Calculated properties

Crystal & Space group & Case & Theory & Substitutional energy [eV] \\
\hline
SrHf$_{2}$N$_{3}$ & C2/m, monoclinic & F-on-N substitution (4-fold site), 1-in-15 replacement & PET-MAD-S 1.6 (machine-learned potential) & -0.41 \\